First-principles data

formula, symmetry, system, theory, remark, result
zinc blende Ge0.5Si0.5, -, zirconium on the silicon site, r2SCAN, -, Bader charge of the Zr atom in charge state 0 1.47 e
cubic TiN, "Fm-3m, no. 225", "I bound to the Ti vacancy, I next to 6 N and 4 Ti, including the vacancy's formation, I taken from I2 gas, removed Ti referred to the pure element", r2SCAN, not checked against measurements, solution energy without ZPE correction 13.25 eV; zero-point-corrected energy of solution ΔE_sol 13.28 eV
EtSH adsorbed on bare monoclinic HfO2(001), -, "coverage 0.95 per nm², intact", RPA@PBEsol//r²SCAN+rVV10, "not checked against measurements; the surface is metastable, as it has a lower form; at best metastable, as a reacted form is lower in r2SCAN+rVV10", E_ads (negative for stable adsorption) -1.08 eV
amorphous InGaZnO_x (In/Ga/Zn molar ratio 2/1/1), -, "O atom (neighbours Zn at 2.01 Å (which has 4 O), In at 2.17 Å (5 O), In at 2.19 Å (5 O), In at 2.42 Å (5 O); 2.49 Å from the defect) at an O vacancy holding two H (charge 0; as two H on metals; the missing O was bonded to 2 In and 2 Zn; nearest metals Zn at 2.0 Å, In at 2.1 Å, In at 2.2 Å, Zn at 2.5 Å and Zn at 3.4 Å)", r2SCAN, such values missed their lab check; a learned potential made the glass, C_Q(¹⁷O) 2.44 MHz; electric-field-gradient (EFG) asymmetry η 0.83